Simulation summary

(11-20)-oriented Sc2SiSe surface (R-3m), thickness t = 3.8 Å by HSE06 hybrid DFT → calculated band gap Eg 0.99 eV
LaYAgCu, (110) film, about 8 Å thick, with Cd for the outermost Ag by DFT (PBEsol) → calculated band gap Eg 0.00 eV
TaAg (Pm-3m) by HSE06 hybrid DFT → calculated band gap Eg 0.00 eV
Bi2Sb4S4Te5 (Cm) by PBEsol+D3 (remark: doubtful: the gap is so narrow that the bands may be crossed or inverted) → calculated band gap Eg 0.05 eV
(010)-oriented Sn2Ta surface (Fddd), thickness t = 7.3 Å by HSE06 hybrid DFT → calculated band gap Eg 0.00 eV
(111)-oriented IrCa6Sr2 surface (Fm-3m), thickness t = 19.5 Å by HSE06 hybrid DFT → calculated band gap Eg 0.00 eV
(100)-oriented FeRuSrGe2 surface (I-4m2), thickness t = 6.1 Å by PBEsol+DMFT → calculated band gap Eg 0.00 eV
Sn2Ti2ZrSe10 (C2/m) by rev-vdW-DF2 → calculated band gap Eg 0.00 eV
(100)-oriented BaPt2GeBi surface (P2_1/m), thickness t = 9.5 Å by HSE06 hybrid DFT → calculated band gap Eg 0.00 eV
(10-10)-oriented Al3AgY3Ge2 surface (P-62m), thickness t = 12.1 Å by HSE06 hybrid DFT → calculated band gap Eg 0.00 eV
(10-11)-oriented trigonal barium disilicide surface, thickness t = 11.6 Å by DFT-LDA → calculated band gap Eg 0.00 eV [lab value: bulk BaSi2 (orthorhombic): band gap = 1.3 eV (polycrystal, resistivity vs temperature)]
(11-20)-oriented W3VCN3 surface (P3m1), thickness t = 5.7 Å by r2SCAN meta-GGA → calculated band gap Eg 0.00 eV
(11-20)-oriented Al3GaAs3Sb surface (P3m1), thickness t = 6.1 Å by HISS → calculated band gap Eg 1.50 eV
FeB-type hafnium monosilicide (Pnma) by MS-PBEl → calculated band gap Eg 0.00 eV
InAu2Y (P6_3/mmc) by DFT-LDA → calculated band gap Eg 0.00 eV
(010)-oriented CuPtLa2Mg4 surface (Amm2), thickness t = 10.8 Å by r2SCAN meta-GGA → calculated band gap Eg 0.00 eV
BeNaSb (P4/nmm) by rSCAN → calculated band gap Eg 0.73 eV
(010)-oriented AgAu3Sr2 surface (Cm), thickness t = 9.4 Å by HSE06 hybrid DFT → calculated band gap Eg 0.00 eV
CoAlCl6 (C2), sheet, 1 layer by evGW0@r2SCAN → calculated band gap Eg 5.70 eV
(110)-oriented SnPb5S6 surface (P2/m), thickness t = 7.2 Å by r2SCAN meta-GGA → calculated band gap Eg 1.19 eV
(101)-oriented PdRhLa4 surface (P4/mcc), thickness t = 9.5 Å by HSE06 hybrid DFT → calculated band gap Eg 0.00 eV
NbTiSe (P4/nmm), 2D sheet, 2-layer by HSE12+SOC → calculated band gap Eg 0.00 eV
(101)-oriented Sn4In2PdSr2 surface (I4/mmm), thickness t = 5.7 Å by r2SCAN meta-GGA → calculated band gap Eg 0.00 eV
Zn3Pt, thin (100)-oriented layer, roughly 8 angstroms thick by HISS → calculated band gap Eg 0.00 eV